Simulation summary

* LaYGeI₂ [P2/m, no. 10]: LDA (remark: doubtful: the gap is so narrow that the bands may be crossed or inverted) calculated band gap 0.10 eV